[r²SCAN] intermetallic Co3Cu5 (R-3m, #166): formation energy = 0.02 eV per atom
[r²SCAN] CrRu3Al2 (P-3m1): formation energy = -0.46 eV per atom